r2SCAN run on DyRu3B2 [P6/mmm] finished: zz component of the Ru electric-field-gradient tensor in its principal axis system = -6.75 ×10²¹ V/m², electric field gradient asymmetry η at the ruthenium nucleus = 0.78, absolute value of eQV_zz/h at the ruthenium nucleus = 75.1 MHz, frequency of the uppermost Ru NQR line = 20.6 MHz, zz component of the B electric-field-gradient tensor in its principal axis system = -0.17 ×10²¹ V/m², electric field gradient asymmetry η at the boron nucleus = 0.00
r2SCAN run on Ca2AgAl [P4/mmm] finished: zz component of the Ca electric-field-gradient tensor in its principal axis system = -0.63 ×10²¹ V/m², electric field gradient asymmetry η at the calcium nucleus = 0.82, absolute value of eQV_zz/h at the calcium nucleus = 0.617 MHz, frequency of the uppermost Ca NQR line = 0.123 MHz, zz component of the Ag electric-field-gradient tensor in its principal axis system = 2.96 ×10²¹ V/m², electric field gradient asymmetry η at the silver nucleus = 0.00
r²SCAN+rVV10 run on BaCu2InSe4 [I-42m] finished: zz component of the Se electric-field-gradient tensor in its principal axis system = -25.2 ×10²¹ V/m², electric field gradient asymmetry η at the selenium nucleus = 0.08
r2SCAN run on SnPdAs [P21/c, #14] finished: zz component of the Sn electric-field-gradient tensor in its principal axis system = -10.7 ×10²¹ V/m², electric field gradient asymmetry η at the tin nucleus = 0.98, zz component of the As electric-field-gradient tensor in its principal axis system = 13.0 ×10²¹ V/m², electric field gradient asymmetry η at the arsenic nucleus = 0.19, absolute value of eQV_zz/h at the arsenic nucleus = 97.9 MHz, frequency of the uppermost As NQR line = 49.2 MHz
r²SCAN+rVV10 run on BiAgGe2Se6 [C2/c, #15] finished: zz component of the Ge electric-field-gradient tensor in its principal axis system = -1.79 ×10²¹ V/m², electric field gradient asymmetry η at the germanium nucleus = 0.68, absolute value of eQV_zz/h at the germanium nucleus = 8.48 MHz, frequency of the uppermost Ge NQR line = 1.36 MHz
r2SCAN run on AgCu2Sr2 [Immm, #71] finished: zz component of the Sr electric-field-gradient tensor in its principal axis system = 3.59 ×10²¹ V/m², electric field gradient asymmetry η at the strontium nucleus = 0.85, absolute value of eQV_zz/h at the strontium nucleus = 26.4 MHz, frequency of the uppermost Sr NQR line = 4.14 MHz, zz component of the Cu electric-field-gradient tensor in its principal axis system = 5.21 ×10²¹ V/m², electric field gradient asymmetry η at the copper nucleus = 0.43
r2SCAN run on Y2InSn2 [P4/mbm] finished: zz component of the Sn electric-field-gradient tensor in its principal axis system = -17.4 ×10²¹ V/m², electric field gradient asymmetry η at the tin nucleus = 0.12
r2SCAN run on InPd5Se [P4/mmm, #123] finished: zz component of the In electric-field-gradient tensor in its principal axis system = -1.32 ×10²¹ V/m², electric field gradient asymmetry η at the indium nucleus = 0.00, absolute value of eQV_zz/h at the indium nucleus = 24.7 MHz, frequency of the uppermost In NQR line = 4.11 MHz, zz component of the Se electric-field-gradient tensor in its principal axis system = 3.52 ×10²¹ V/m², electric field gradient asymmetry η at the selenium nucleus = 0.00